First-principles data

HSE06@PBE gives Li6NBr3 (Fm-3m) a calculated E_gap of 3.42 eV.
MACE-MPA-0 (machine-learned potential) gives rock-salt YSb (Fm-3m) (in the YBi lattice) a polycrystalline longitudinal sound velocity of 4.011 km/s, a vt (polycrystal) of 2.398 km/s and a Debye temperature from elastic constants of 248.8 K.